scandium-doped tetragonal ZrO2 (space group P42/nmc) with Sc on 6.25% of its cation sites and compensating vacancies on 1.56% of its O sites, clamped to the polar phase's (001) plane at -3% biaxial strain, in its own lowest orientation, one quasi-random Zr30Sc2O63 cell; DFT (LDA) (remark: not checked against measurements); short lattice constant of the pseudocubic cell 4.865 Å; median of the three pseudocubic lattice parameters 5.045 Å; maximum pseudocubic lattice parameter 5.131 Å